Simulation summary

* ScNiAl4(1 1 0) surface (P2_1/m, No. 11), 7.6 Å film: DFT-HSE06 (remark: doubtful: it includes the strain energy of another functional's geometry) γ_surf 1.75 J/m²
* Heusler TiCo2Al (Fm-3m), (110) surface, 4.1 Å film: SevenNet-l3i5 (machine-learned potential) γ_surf 1.87 J/m²